Computed values

Task: estimate the LAK on r2SCAN geometries result for an O atom (bonded to 1 In, 2 Ga and 1 Zn; to 2 Ga and 1 Zn without the defect; 3.82 Å from the defect) at an O vacancy (charge +2; the missing O was bonded to 1 In, 2 Ga and 1 Zn; nearest metals Zn at 2.4 Å, Ga at 2.5 Å, In at 2.8 Å, Ga at 2.9 Å and Ga at 3.5 Å) in amorphous In-Ga-Zn oxide (In:Ga:Zn = 3:2:1) (remark: such values missed their lab check; a learned potential made the glass).
Answer: nuclear quadrupole coupling constant C_Q of ¹⁷O 2.83 MHz

Q: What does r2SCAN give for Mg impurity at the Σ19 (331)/[1-10] symmetric tilt boundary of fcc Cu (Cu-site substitution, solute areal density 0.9 nm⁻²)?
A: The minimum Mg-Cu distance is 2.58 Å, the Bader partial charge on the Mg solute is 1.59 e and the dilation normal to the GB plane relative to the clean GB is 0.03 Å.

Q: What does r2SCAN give for a Sb–S defect pair (Sb_Ge–S_Ge) in Ge (germanium) (at the measured lattice, charge +1, atom: S with 3 Ge at 2.39 Å, part of the defect)?
A: The ground-state Bader charge of S is -0.80 e.

Task: estimate the RPBE//rev-vdW-DF2 result for Si3H8* dissociation to SiH3SiH2SiH2* + H* on the Ni/Si termination of NiSi(111), EtCp-precovered at 1.9 nm⁻² (A = 1.54 nm²) (remark: a lower path, on which other bonds change too, may exist; the reactant is unbound in this method, so this means little).
Answer: transition-state energy relative to the adsorbed reactant 0.68 eV

Task: estimate the r2SCAN+rVV10 result for the reaction SiH3(g) + H* → SiH4(g) (abstraction by a radical) at a surface C atom on H-terminated diamond(001)-(2×1) (surface supercell of 1.01 nm²) (remark: not checked against measurements).
Answer: E_ads before reaction (negative = bound) -0.18 eV, overall reaction energy, from separated reactants to separated products 0.58 eV, reaction energy to the adsorbed product state, referenced to the separated reactants, before desorption 0.35 eV and desorption energy E_des (gaseous product) 0.23 eV

Q: What does r2SCAN+rVV10 give for a loss peak (mostly the umbrella of CH3 bonded to Si) in the infrared difference spectrum (after less before, reacting groups only, field normal to the surface, 20 cm-1 line width) of the step O-SiMe3* + SiH2(NEt2)2 → O-SiH2(NEt2)* + SiMe3(NEt2) (earlier: SiMe3(NMe2) binds at O-H and loses NMe2 as HNMe2) on hydroxylated α-cristobalite SiO2(101) (single silanols, 4.9 OH/nm²) (simulation cell of 1.6 nm²) (remark: not checked against measurements; the product may have lower forms)?
A: The magnitude of the negative IR difference peak per cell, as the intensity of one line of equal height is 16 km/mol.

Task: estimate the RPBE//r2SCAN+rVV10 result for the reaction SiH3Cl(g) → SiH2Cl* + H* (dissociative adsorption) at neighbouring atoms of two dimers in one row (bare Ge and bare Ge) on clean Si(001)-2×1 (2.36 nm² cell) (remark: not checked against measurements).
Answer: E_ads before reaction (negative = bound) 0.20 eV

Task: estimate the r2SCAN result for polar orthorhombic (Pca21) HfO2 with Gd on 6.25% of the cation sites and compensating vacancies on 1.56% of the O sites (clamped to the polar phase's (001) plane at +2% biaxial strain, in its own lowest orientation, one quasi-random Hf30Gd2O63 cell) (remark: not checked against measurements).
Answer: shortest axis of the pseudocubic unit cell 4.999 Å, intermediate pseudo-cubic cell parameter 5.150 Å and pseudocubic long-axis length 5.372 Å

Q: What does rev-vdW-DF2 give for the band of the symmetric N-C stretch of CH3 bonded to N (mixed with the rock of CH3 bonded to N; 3 modes per cell) at the reacting site after the step O-H* + Hf(NMe2)4 → O-Hf(NMe2)3* + HNMe2 on AlN(10-10) with OH and H coadsorbed one per site on all first-layer Al and N atoms respectively (simulation cell of 0.9 nm²) (remark: not checked against measurements; the product may have lower forms)?
A: The I_IR per cell (E ⊥ surface) is 25 km/mol.

Task: estimate the DD-PBE0 on r2SCAN geometries result for an Fe atom dissolved interstitially in amorphous Si3N4 (ground-state site in each structural model, averaged over models) (remark: not checked against measurements; a learned potential made the glass; the guest binds to a flaw of the glass in some cells; charge or spin leaves the guest in some cells; an electronic state is unsure).
Answer: (0/+1) level relative to the valence band maximum 2.51 eV and acceptor ionization energy (−1/0) 3.27 eV

Q: What does DD-PBE0 on HSE06 geometries give for Ca on Al's site next to Ca on Al's site in alpha-Al2O3 in R-3c (charge -1, spin 1/2, about C1 symmetry, nucleus: Al with 6 O at 1.82 to 1.97 Å, 1.92 Å from the atom with the most spin)?
A: The quadrupole coupling constant C_Q(²⁷Al) is 3.77 MHz and the Voronoi spin population of the atom is -0.009 electrons.

Task: estimate the r2SCAN result for GeTe in R3m (polar rhombohedral structure, in hydrostatic tension).
Answer: hydrostatic tensile stress at a mean linear strain of 5% 1.66 GPa and hydrostatic tensile stress at a mean linear strain of 6% 1.48 GPa